Simulation summary

At the r²SCAN level, glassy 80.2SiO2–15.6Ta2O5–4.2Sc2O3 (mol%) (remark: a learned potential made the glass) shows an energy of formation of -2.950 eV atom⁻¹.

At the r²SCAN level, glassy 91.3SiO2–8.7Ta2O5 (mol%) (remark: a learned potential made the glass) shows an energy of formation of -2.900 eV atom⁻¹.

At the r²SCAN level, glassy 72SiO2–22Al2O3–6.1TiO2 (mol%) (remark: a learned potential made the glass) shows an energy of formation of -2.970 eV atom⁻¹.

According to r²SCAN, amorphous Si94La6 oxide (remark: a learned potential made the glass) has an energy of formation of -2.970 eV atom⁻¹.

At the r²SCAN+D3 level, glassy Sb23As12Se65 (remark: a learned potential made the glass) shows an energy of formation of -0.100 eV atom⁻¹.

According to r²SCAN+D3, glassy Si18Ge12Te39.9Se30.1 (remark: a learned potential made the glass) has an energy of formation of -0.119 eV atom⁻¹.

According to r²SCAN, amorphous Si63Ta37 oxide (remark: a learned potential made the glass) has an energy of formation of -2.920 eV atom⁻¹.

According to r²SCAN+D3, glassy Sb21Ga11Se68 (remark: a learned potential made the glass) has an energy of formation of -0.237 eV atom⁻¹.

At the r²SCAN level, amorphous Si48Y44Ta8 oxynitride with 30% N (remark: a learned potential made the glass) shows an energy of formation of -2.717 eV atom⁻¹.

At the r²SCAN level, glassy 67.5SiO2–23.2Y2O3–9.3Al2O3 (mol%) (remark: a learned potential made the glass) shows an energy of formation of -3.261 eV atom⁻¹.

At the r²SCAN+D3 level, glassy As39Si14S28.7Se18.3 (remark: a learned potential made the glass) shows an energy of formation of -0.208 eV atom⁻¹.

At the r²SCAN level, glassy 32.5Al2O3–30.1Y2O3–37.4SiO2 (mol%) (remark: a learned potential made the glass) shows an energy of formation of -3.345 eV atom⁻¹.

According to r²SCAN+D3, glassy Si10As6Te62.2Se21.8 (remark: a learned potential made the glass) has an energy of formation of -0.012 eV atom⁻¹.

According to r²SCAN+D3, glassy As47S41.3Se11.7 (remark: a learned potential made the glass) has an energy of formation of -0.045 eV atom⁻¹.

At the r²SCAN+D3 level, glassy Ge29As24Se34.8S12.2 (remark: a learned potential made the glass) shows an energy of formation of -0.102 eV atom⁻¹.

According to r²SCAN+D3, amorphous As37Ga8Te55 (remark: a learned potential made the glass) has an energy of formation of 0.033 eV atom⁻¹.

According to r²SCAN+D3, glassy Ge36Sb16As8Te40 (remark: a learned potential made the glass) has an energy of formation of 0.064 eV atom⁻¹.

According to r²SCAN, glassy 42.4Al2O3–48.5SiO2–5.3Y2O3–3.8Sc2O3 (mol%) (remark: a learned potential made the glass) has an energy of formation of -3.125 eV atom⁻¹.

According to r²SCAN+D3, glassy Sb20Si19Se39.6S21.4 (remark: a learned potential made the glass) has an energy of formation of -0.357 eV atom⁻¹.

At the r²SCAN level, amorphous Si72Mg14Ti8Sc6 oxynitride with 23% N (remark: a learned potential made the glass) shows an energy of formation of -2.480 eV atom⁻¹.

According to r²SCAN, glassy 41.9Al2O3–38.7SiO2–19.4Ta2O5 (mol%) (remark: a learned potential made the glass) has an energy of formation of -3.012 eV atom⁻¹.

At the r²SCAN+D3 level, glassy As36Ge16Se37.4Te10.6 (remark: a learned potential made the glass) shows an energy of formation of -0.025 eV atom⁻¹.

According to r²SCAN+D3, glassy Si17Sb14Te69 (remark: a learned potential made the glass) has an energy of formation of 0.020 eV atom⁻¹.

At the r²SCAN level, glassy Si0.61Al0.39O1.14N0.443 (remark: a learned potential made the glass) shows an energy of formation of -2.384 eV atom⁻¹.

According to r²SCAN, glassy 60.9SiO2–24.2Al2O3–14.9MgO (mol%) (remark: a learned potential made the glass) has an energy of formation of -2.978 eV atom⁻¹.

According to r²SCAN, glassy Si0.92Ti0.08O1.31N0.46 (remark: a learned potential made the glass) has an energy of formation of -2.351 eV atom⁻¹.

According to r²SCAN, glassy Al0.48Si0.42Sr0.1O1.378N0.188 (remark: a learned potential made the glass) has an energy of formation of -2.817 eV atom⁻¹.

At the r²SCAN+D3 level, amorphous Ge36As14Se50 (remark: a learned potential made the glass) shows an energy of formation of -0.111 eV atom⁻¹.

At the r²SCAN level, silicon titanium oxynitride glass (Ti/(Si+Ti) = 0.09, N/(N+O) = 0.05) (remark: a learned potential made the glass) shows an energy of formation of -2.813 eV atom⁻¹.

At the r²SCAN level, amorphous Si64Al28Sr8 oxide (remark: a learned potential made the glass) shows an energy of formation of -3.003 eV atom⁻¹.

According to r²SCAN, glassy Al0.55Si0.45O1.171N0.37 (remark: a learned potential made the glass) has an energy of formation of -2.504 eV atom⁻¹.

According to r²SCAN, glassy 75.3SiO2–17.6Y2O3–7.1TiO2 (mol%) (remark: a learned potential made the glass) has an energy of formation of -3.179 eV atom⁻¹.